According to harmonic transition-state theory on RPBE//rev-vdW-DF2, the reaction TiCpN* + H* → TiN* + CpH* on N/Ti-terminated TiN(100) (remark: only an estimate, as no saddle converged) has a log10 of the forward rate constant in s⁻¹ (200 °C, per site at unit coverages) of -9.4, a log10 of the forward rate constant in s⁻¹ (300 °C, per site at unit coverages) of -5.5, a log10 of the forward rate constant in s⁻¹ (400 °C, per site at unit coverages) of -2.7 and a log10 of the backward rate constant in s⁻¹ (300 °C, per site at unit coverages) of 12.1.
According to HSE06, diffusion of the O vacancy in bulk rock-salt MgO (charge +2) (remark: not checked against measurements; no finite-size charge correction) has a migration barrier of 2.17 eV.
At the optB88-vdW//rev-vdW-DF2 level, the reaction Co(iPr-dad)2* → Co(CH3CH(CH3)NCHCNCH(CH3)CH3)(iPr-dad)* + H* on Co/Si-terminated CoSi(100) precovered with 20.5 Co per nm² (1.56 nm² cell, iPr-dad: 1,4-diisopropyl-1,4-diazabutadiene) (remark: the same calculation in rev-vdW-DF2 missed its lab check on clean surfaces' barriers; a structure isn't fully relaxed) shows an energy of the transition state relative to the gas-phase reactant of -3.14 eV.
According to ωB97M-V//ωB97X-D3(BJ), the gas-phase dissociative electron attachment e⁻ + TiCpF → TiF + Cp⁻ (remark: not checked against measurements) has a thermochemical threshold energy at 0 K of 2.61 eV.
At the a collision-limit estimate on CCSD(T)//PBE0-D3(BJ) level, the gas-phase reaction GeH3(iBu) → GeH3 + iBu (remark: not checked against measurements) shows a log10 of an upper bound on the high-pressure rate constant in s⁻¹ (200 °C) of -16.1, a log10 of an upper bound on the high-pressure rate constant in s⁻¹ (300 °C) of -10.0 and a log10 of an upper bound on the high-pressure rate constant in s⁻¹ (400 °C) of -5.7.
At the PBEsol ΔSCF on r2SCAN+rVV10 geometries level, an O atom (bonded to H and C; donating an H bond to O) of intact adsorbed acetylacetone (enol) on bare β-Si3N4(0001) (coverage 0.67 per nm²) (remark: its lab check passed, but had no case like this; the surface is metastable, as it has a lower form; at best metastable, as a reacted form is lower; less sure, as electrons probably drifted into a level that the hole pulls down) shows a core-level O 1s binding energy (from the vacuum level of the adsorbate-free surface, calibrated to one measured line) of 539.70 eV.
According to r²SCAN, polar orthorhombic (Pca21) ZrO2 with Gd on 3.12% of the cation sites, Sc on 3.12% of the cation sites and compensating vacancies on 1.56% of the O sites (stress-free, one quasi-random Zr30GdScO63 cell) (remark: not checked against measurements; 4f levels left out) has a calculated band gap (counting any defect levels) of 3.87 eV.
According to r2SCAN+rVV10, the reaction Ru(tmm)(CO)3 → Ru(tmm)(CO)2* + CO (Ru(tmm)(CO)3 = tricarbonyl(trimethylenemethane)ruthenium) at a full inhibitor layer of 3-hexyne (bound by hexyne + H* → C6H11*; 2.7 per nm²), less one molecule per cell, on amorphous TiO2 with 4.1 OH/nm² (surface cell area 1.46 nm²) (remark: not checked against measurements; one patch of a glass that a learned potential made; the separated products may be too high) has a reaction energy (from the separated reactants to the separated products) of 0.62 eV.
According to RPBE ΔSCF on r2SCAN+rVV10 geometries, a surface Si atom (bonded to 2 Co and Si, and to O of the adsorbate; 0.2 Å above the adsorbate-free surface's top heavy atom; one of 2 alike) beside reacted O2 (split into 2 × O (on Si)) on adsorbate-free CoSi2(111) cut to expose an intact Si-Co-Si sandwich layer (surface coverage 0.91 nm⁻²) (remark: its lab check passed, but had no case like this; other products may be lower) has a core-level Si 2p3/2 binding energy (from the Fermi level, calibrated to one measured line) of 99.31 eV and a core-level Si 2p3/2 binding-energy shift (relative to the substrate's own line) of -0.19 eV.
At the ωB97M-V//r2SCAN+rVV10 level, the ligand transfer F* + BCl3 → Cl* + BFCl2, which hands Cl to a top Al atom (originally bonded to 3 O and 3 F) on fluorinated α-Al2O3(0001), with 15.3 F per nm² (1.37 nm² cell) (remark: not checked against measurements; a surface atom is also pulled from its site; the product has a lower form) shows a reaction energy (from the separated reactants to the separated products) of 2.13 eV and a desorption energy of the gaseous product of 0.47 eV.
According to optB88-vdW//rev-vdW-DF2, C2H5* → CH3CH* + H* on Ni(111) (remark: the same calculation in rev-vdW-DF2 missed its lab check) has an activation barrier from the adsorbed reactant of 0.47 eV.
At the HSE06 on r2SCAN geometries level, an O atom (bonded to 3 In and 1 Zn; 3.13 Å from the defect) at an O vacancy (charge 0; the missing O was bonded to 2 In and 2 Zn; nearest metals Zn at 1.5 Å, Zn at 1.9 Å, In at 1.9 Å, In at 2.4 Å and Ga at 3.5 Å) in non-crystalline InGaZnO4 formed by cooling at 270 kelvin per picosecond (remark: such values missed their lab check; a learned potential made the glass) shows a quadrupole coupling C_Q of ¹⁷O of -2.59 MHz.
At the DD-r2SCAN level, a vacancy of O in hexagonal La2O3 (P-3m1) (on the O site with 4 La neighbours at a mean 2.39 Å, net spin 0 μB at charge +2 and 1 μB at charge +1, in a metastable form at charge +1) (remark: the host also self-traps holes; such values missed their lab check) shows a vertical emission energy if radiative (hole capture at charge +1) of 3.07 eV and a vertical photoionization energy (hole release from charge +2) of 5.34 eV.
At the r2SCAN + one-dimensional multiphonon theory with HSE06 coupling level, an interstitial Rh atom (Rh_i) in m-HfO2 (spin-polarized, total moment 0 μB at charge state +1 and 1 μB at charge state 0) (remark: one charge is never the lowest (negative U); the host also self-traps holes; such values missed their lab check badly, and real capture can be far faster) shows a direct multiphonon capture cross-section at 300 K (hole capture at charge 0) of 1.8e-24 cm².
According to optB86b-vdW on r2SCAN geometries, Ag diffusion by exchange with a vacancy in ZrN (Fm-3m) (substitutional on the N site, paired with a N vacancy, chemical potentials limited by the elemental phases or spontaneous vacancy formation, competing compounds neglected) (remark: the same calculation in r2SCAN missed its lab check; diffusion in real samples may be far faster) has an activation energy of diffusion with equilibrium vacancies (Zr-rich) of 3.25 eV and an activation energy of diffusion with equilibrium vacancies (N-rich) of 6.07 eV.
At the DD-PBE0 on r2SCAN+rVV10 geometries level, Al-doped rutile TiO2 with 4 Al replacing Ti and 2 O vacancies per 8 formula units (lowest in energy of the arrangements tried, cell shape and volume relaxed, space group P1) (remark: not checked against measurements; the rutile cell is probably only metastable) shows a calculated band gap of 4.44 eV.